[DFT-HSE06] cubic Y2O3 (Ia-3, cubic), Y-site Al, charge +1, spin 1/2, on the Y site with 6 O at a mean 2.28 Å, about C1 symmetry, nucleus: Y with 6 O at 2.23 to 2.39 Å, 2.23 Å from the atom with the most spin (remark: the isotropic part lacks core polarization): principal ⁸⁹Y hyperfine value (smallest in size) = 8.75 MHz, principal ⁸⁹Y hyperfine value (middle in size) = 9.00 MHz, principal ⁸⁹Y hyperfine value (largest in size) = 9.51 MHz
[DFT-HSE06] monoclinic HfO2 (P21/c), Ta on Hf's site next to Y on Hf's site, charge -1, spin 1/2, about C1 symmetry, nucleus: Y with 7 O at 2.17 to 2.36 Å, part of the defect, 3.31 Å from the atom with the most spin (remark: hardly checked against measurements for such a metal; the isotropic part lacks core polarization): principal ⁸⁹Y hyperfine value (smallest in size) = -1.04 MHz, principal ⁸⁹Y hyperfine value (middle in size) = -1.16 MHz, principal ⁸⁹Y hyperfine value (largest in size) = -1.54 MHz
[DFT-HSE06] zircon-type HfSiO4, complex of O-site F and Hf-site Y, charge +1, spin 1/2, about Cs symmetry, nucleus: Y with 7 O at 2.16 to 2.45 Å and 1 F at 2.30 Å, part of the defect, 2.45 Å from the atom with the most spin (remark: the isotropic part lacks core polarization): principal ⁸⁹Y hyperfine value (smallest in size) = 2.95 MHz, principal ⁸⁹Y hyperfine value (middle in size) = 2.97 MHz, principal ⁸⁹Y hyperfine value (largest in size) = 3.17 MHz